Computed values

CdHg$_2$Te$_3$ (Cc), (33-1) surface plane by r²SCAN+rVV10 -> surface energy 0.3 J/m²
tetragonal DyIr₂Si₂(105) (I4/mmm) by DFT (r2SCAN) -> surface energy 1.9 J/m²